formula & symmetry & system & measured & theory & remark & highest Γ-point phonon frequency [cm-1] \\
\hline
zinc-blende AlP & F-43m & -4.5% uniaxial strain along [110] & unstrained AlP (zincblende, F-43m): zone-centre TO phonon = 439.4 cm⁻¹ (single crystal) & PET-OMat-S (machine-learned potential) & without LO-TO splitting & 443 \\
HfNiGe & F-43m & - & - & PBEsol & without LO-TO splitting & 251 \\
Ta$_2$AsP & Imm2 & +3% strain applied along the [010] axis & - & MACE-MPA-0 (machine-learned potential) & without LO-TO splitting & 337 \\
CrMn$_3$O$_6$ & R3 & - & - & PET-OMat-S (machine-learned potential) & without LO-TO splitting & 544 \\